orthorhombic ordered Hf3.5Ti0.5CN (Pmm2) by BEEF-vdW -> calculated band gap 0.00 eV
monoclinic MgBeZn2Se4 (C2) by HSE06 -> calculated band gap 3.16 eV
HfZrCu2Ga2 (P-6m2), -0.5% uniaxial strain along [0001] by HSE06 -> calculated band gap 0.00 eV
trigonal InBN2 (P3m1) by HSE06 -> calculated band gap 1.92 eV
rhombohedral Y3Se4 (R-3m) by LDA -> calculated band gap 0.00 eV
cubic NaBaHfNbO6 (F-43m) by LDA -> calculated band gap 2.42 eV
orthorhombic CaPb2Te3 (Immm), +1% uniaxial strain along [010] by PBEsol -> calculated band gap 0.96 eV
trigonal MgIr2Sn2 (P-3m1) by AM05 -> calculated band gap 0.00 eV
trigonal TiTaNbMo6 (P312) by v2-sregTM -> calculated band gap 0.00 eV
trigonal Ti2MoS2Se4 (P3m1), on the lattice of Nb2MoS2Se4 by HSE06 -> calculated band gap 0.47 eV
monoclinic ordered BaLaCuSe1.5S1.5 (Pm), +4.5% biaxial strain in the (001) plane by PBEsol -> calculated band gap 1.00 eV
orthorhombic Ge3NbO8 (Cmmm), on the lattice of Hf3NbO8 by r²SCAN -> calculated band gap 0.00 eV
trigonal MgZn5S4Se2 (P3m1) by evGW0@PBEsol -> calculated band gap 2.88 eV
tetragonal Sc2Rh4Cu2B (I4/mmm) by LDA -> calculated band gap 0.00 eV
tetragonal Hg2SiTe4 (I-42m) by DD-RSH-CAM -> calculated band gap 1.39 eV
triclinic C8H6BrN (P-1) by r2SCANh -> calculated band gap 4.38 eV
Ti2NbSiGe5 (C2), at 8 GPa by AM05 -> calculated band gap 0.00 eV
Cr5Al2CN2 (R-3m), no spin by HSE06 -> calculated band gap 0.00 eV
GaAl3B2N6 (P3m1) by PBEsol -> calculated band gap 3.60 eV
rhombohedral ordered Pb3Mo0.5W1.5O9 (R3) by DSH -> calculated band gap 4.41 eV
trigonal Li2MoF6 (P312) by HSE06 -> calculated band gap 0.00 eV
Sr2RuMnO6 (I4/m) by HSE06 (remark: not the ground state) -> calculated band gap 0.00 eV
C11b Cr2Al by HSEsol -> calculated band gap 0.00 eV
triclinic ordered Ba0.5Sr0.25Ca0.25Se0.75S0.25 (P1) by r²SCAN -> calculated band gap 2.37 eV